crystal & case & functional & remark & activation energy for reaction out of the adsorbed state from the Arrhenius equation at 250 °C [eV] & common logarithm of the forward reaction rate coefficient (per second, from the adsorbed state) at 250 °C & log10(k_−1/s⁻¹) for the reverse step at 250 °C & log10 γ (γ = reaction probability per collision) at 250 °C \\
\hline
clean (111) facet of Cu & reaction Ir(MeCp)(chd) → C12H14Ir* + H* (by C-H scission; Ir(MeCp)(chd) = (1,3-cyclohexadiene)(methylcyclopentadienyl)iridium) at a full inhibitor layer of aniline (bound by aniline → C6H6N* + ½ H2; 5.4 per nm²), less one molecule per cell,, 1.48 nm² supercell, gas pressure 10 Pa & transition-state theory on rev-vdW-DF2//r2SCAN+rVV10 & not checked against measurements; with estimated vibrations & 2.76 & -13.1 & 9.3 & -27.1 \\